Computed values

Calculations on a Zn atom (bonded to 4 O; 2.22 Å from the defect) at interstitial H (charge -1; as a hydroxyl; nearest metals Zn at 2.2 Å, In at 2.4 Å, Zn at 2.5 Å, In at 2.6 Å and Zn at 2.6 Å) in amorphous In-Zn oxide (In:Zn = 1:3) with HSE06 on r2SCAN geometries (remark: such values missed their lab check; a learned potential made the glass; it may ionize in a larger cell; metals trap two of the electrons, and in HSE06 such forms are almost never as stable as charge +1; includes a lasting rearrangement of the glass) yield a QCC C_Q for Zn-67 of -14.8 MHz.
With LAK on r2SCAN geometries, we obtain for a Zn atom (bonded to 5 O; 3.38 Å from the defect) at an O vacancy (charge +2; the missing O was bonded to 3 In and 2 Zn; nearest metals Zn at 2.2 Å, In at 2.4 Å, In at 2.4 Å, Zn at 2.4 Å and In at 2.6 Å) in amorphous In-Zn oxide (In:Zn = 1:2) (remark: such values missed their lab check; a learned potential made the glass) a QCC C_Q for Zn-67 of 17.1 MHz.
With LAK on r2SCAN geometries, we obtain for a Zn atom (bonded to 4 O; 2.56 Å from the defect) at interstitial H (charge -1; as H on metal; nearest metals Ga at 1.7 Å, Zn at 1.8 Å, Zn at 2.6 Å, In at 3.0 Å and Ga at 3.1 Å) in a-InGaZnO4 (cooling rate 270 K/ps) (remark: such values missed their lab check; a learned potential made the glass; usually not the lowest form at this charge) a QCC C_Q for Zn-67 of 16.0 MHz.
With LAK on r2SCAN geometries, we obtain for a Zn atom (bonded to 4 O; 3.47 Å from the defect) at an O vacancy (charge +2; the missing O was bonded to 1 Ga and 3 Zn; nearest metals Zn at 2.1 Å, Zn at 2.2 Å, Zn at 2.3 Å, Ga at 2.4 Å and Zn at 3.5 Å) in gallium zinc oxide (amorphous, 1 Ga per 5 Zn) (remark: such values missed their lab check; a learned potential made the glass; includes a lasting rearrangement of the glass) a QCC C_Q for Zn-67 of 22.5 MHz.